First-principles data

Within HSE06, ZnP2 (Pna21) is found to have a longest distance from P to its first shell of neighbours of 2.418 Å. Within r2SCAN, orthorhombic As1 Ga5 N2 P2 (Imm2, no. 44) (+1% uniaxial strain along [010]) is found to have a longest distance from P to its first shell of neighbours of 2.318 Å and a mean transverse strain of -0.276 %. Within r2SCAN, Ga2Al6N6AsP (Cm) (+1% uniaxial strain along [100]) is found to have a longest distance from P to its first shell of neighbours of 2.293 Å and a mean transverse strain of -0.209 %. monoclinic As2 Ca4 Cd1 Mg1 P2 (Cm, no. 8) (-0.5% biaxial strain in the (001) plane) was studied in HSE06, where its longest distance from P to its first shell of neighbours equals 2.941 Å and its strain normal to the (001) plane equals 0.446 %. orthorhombic P1 Sc2 Se1 (Pmmn, no. 59) (+1.5% biaxial strain in the (001) plane) was studied in r2SCAN, where its longest distance from P to its first shell of neighbours equals 2.725 Å and its strain normal to the (001) plane equals -0.915 %. Within r2SCAN+D3(BJ), B4NP2As (Pmm2) (at 2 GPa) is found to have a longest distance from P to its first shell of neighbours of 2.008 Å and a change in volume of -6.317 %. orthorhombic As3 Ga2 In3 P2 (Imm2, no. 44) was studied in HSE06, where its longest distance from P to its first shell of neighbours equals 2.557 Å. B3N2P (Fmm2) (at 1 GPa) was studied in r2SCAN+D3(BJ), where its longest distance from P to its first shell of neighbours equals 1.853 Å and its change in volume equals -3.168 %. Within r2SCAN, orthorhombic Ag1 P1 Se1 (Pnma, no. 62) (-0.8% biaxial strain in the (001) plane) is found to have a longest distance from P to its first shell of neighbours of 2.398 Å and a strain normal to the (001) plane of 0.876 %. Within r2SCAN+rVV10, triclinic C10H22MnN4O16P4 (P-1, no. 2) (at 5 GPa) is found to have a longest distance from P to its first shell of neighbours of 1.570 Å and a change in volume of -12.59 %. Within PBEsol, beta-trilithium phosphate (-3% uniaxial strain along [100]) is found to have a longest distance from P to its first shell of neighbours of 1.555 Å and a mean transverse strain of 0.873 %. InAlPAs (Pmm2) (at 6 GPa) was studied in PBEsol, where its longest distance from P to its first shell of neighbours equals 2.484 Å and its change in volume equals -7.059 %. Within HSE06, orthorhombic BaAu2P4 (barium gold phosphide) (Fddd, no. 70) (at 2 GPa) is found to have a longest distance from P to its first shell of neighbours of 2.354 Å and a change in volume of -4.985 %. Within r2SCAN+rVV10, C12H28NiP2Se4 (P21/c) (at 3 GPa) is found to have a longest distance from P to its first shell of neighbours of 1.824 Å and a change in volume of -14.83 %. Within r2SCAN, MoP2 (Cmc21) (+0.75% uniaxial strain along [100]) is found to have a longest distance from P to its first shell of neighbours of 2.159 Å and a mean transverse strain of -0.162 %. monoclinic Al2 Ga4 N5 P1 (Cm, no. 8) (at 2 GPa) was studied in r2SCAN, where its longest distance from P to its first shell of neighbours equals 2.224 Å and its change in volume equals -1.134 %. Within r2SCAN, monoclinic Al4 B1 Ga1 P6 (Cm, no. 8) (+3% uniaxial strain along [010]) is found to have a longest distance from P to its first shell of neighbours of 2.427 Å and a mean transverse strain of -0.631 %. Within r2SCAN, In3BP4 (Imm2) (-1.2% biaxial strain in the (001) plane) is found to have a longest distance from P to its first shell of neighbours of 2.593 Å and a strain normal to the (001) plane of 1.099 %. monoclinic As1 Bi2 P1 Sc4 (P2/m, no. 10) (-2% biaxial strain in the (010) plane) was studied in r2SCAN, where its longest distance from P to its first shell of neighbours equals 2.713 Å and its strain normal to the (010) plane equals 1.472 %. CdP2 (Pna21) was studied in HSE06, where its longest distance from P to its first shell of neighbours equals 2.200 Å. orthorhombic Ca5Ga2P4 (calcium gallium phosphide) (Cmce, no. 64) (at 2 GPa) was studied in r2SCAN, where its longest distance from P to its first shell of neighbours equals 2.828 Å and its change in volume equals -4.910 %. BaSi7P10 (P1) (-0.8% biaxial strain in the (001) plane) was studied in HSE06, where its longest distance from P to its first shell of neighbours equals 2.297 Å and its strain normal to the (001) plane equals 0.390 %. Li5PS4Cl2 (Amm2) (-1.5% uniaxial strain along [010]) was studied in PBEsol, where its longest distance from P to its first shell of neighbours equals 2.056 Å and its mean transverse strain equals 0.445 %. triclinic Al1 As1 Ga3 P2 Sb1 (P1, no. 1) was studied in HSE06, where its longest distance from P to its first shell of neighbours equals 2.436 Å.